ZnHfO3 (R-3c) / the RPA on formation and cohesion (on r2SCAN's orbitals) / RPA atomization energy per atom: 5.85 eV atom⁻¹ / random-phase-approximation (RPA) formation energy: -2.88 eV atom⁻¹
KBi5S8 (C2/m) / HSE06 / calculated energy gap: 1.47 eV
HfMoN2 (P6_3/mmc) / HSE06 / volume per atom: 10.7 A^3/atom
Mg6MnO8 (Fm-3m) / r2SCAN+U / bulk modulus K: 152 GPa
Tl2MnSnTe4 (I-42m) / HSE06 / calculated E_g^dir: 1.11 eV / bandgap calculated with spin–orbit coupling (SOC): 0.92 eV / mass per unit volume: 6.80 g/cc / ΔE vs. competing phases: -18 meV atom⁻¹
Ti4AlGe6Si (Pmm2) / r2SCAN / mass per unit volume: 6.01 g/cc / ΔE vs. competing phases: 29 meV atom⁻¹ / atomization energy per atom: 4.64 eV atom⁻¹ / density of states at the Fermi level: 0.25 per eV per atom
Y3PSe2 (Immm) / the RPA on formation and cohesion (on r2SCAN's orbitals) / RPA atomization energy per atom: 5.50 eV atom⁻¹ / random-phase-approximation (RPA) formation energy: -2.01 eV atom⁻¹
Cu4GaSn (Cmcm) / the RPA on formation and cohesion (on r2SCAN's orbitals) (remark: from white Sn) / random-phase-approximation (RPA) formation energy: -0.099 eV atom⁻¹